Simulation summary

Within DFT-r2SCAN, Ca2Ti6O11N2 (space group Cm) is found to have an atomic volume of 12.2 Å³/atom.
Within r²SCAN + spin-orbit coupling, aluminate sodalite Sr4Al6O12Se is found to have a valence-band spin-orbit splitting Δ_SO of 0.26 eV, a spin splitting ΔE_VB of 0.00 meV and a conduction-electron spin splitting of 0.00 meV.
BaMgIn (space group P4/nmm) was studied in DFT-r2SCAN, where its absorption cross section per unit volume of a small sphere in water from 400 to 700 nm equals 20 μm²/μm³ and its absorption cross section per unit volume of a small sphere in water from 700 to 1350 nm equals 6.6 μm²/μm³.
La2CuRhO6 (space group R-3) was studied in DFT-r2SCAN, where its shortest Cu–O distance equals 2.01 Å, its shortest Rh–O distance equals 2.02 Å and its shortest La–O distance equals 2.38 Å.